| Formula | Space group | Theory | Result |
|---|---|---|---|
| CaSc2MgZn4 | R-3m, No. 166 | r2SCAN | Ca 3d partial density of states at the Fermi level per eV per Ca atom 0.50; Sc 3d partial density of states at the Fermi level per eV per Sc atom 0.95; Zn 3d partial density of states at the Fermi level per eV per Zn atom 0.009 |
| TmCd2 | P6/mmm, No. 191 | r2SCAN | Tm 5d partial density of states at the Fermi level per eV per Tm atom 1.26; Cd 4d partial density of states at the Fermi level per eV per Cd atom 0.016 |
| Cu2V3Sb(PO4)6 | P1, No. 1 | r2SCAN+U | Cu 3d partial density of states at the Fermi level per eV per Cu atom 1.85; V 3d partial density of states at the Fermi level per eV per V atom 1.31; Sb 5s partial density of states at the Fermi level per eV per Sb atom 0.005; Sb 5p partial density of states at the Fermi level per eV per Sb atom 0.002; P 3p partial density of states at the Fermi level per eV per P atom 0.016; O 2p partial density of states at the Fermi level per eV per O atom 0.085 |
| Y3TiPd12 | P4/mmm, No. 123 | r2SCAN | Y 4d partial density of states at the Fermi level per eV per Y atom 0.31; Ti 3d partial density of states at the Fermi level per eV per Ti atom 0.71; Pd 4d partial density of states at the Fermi level per eV per Pd atom 0.13 |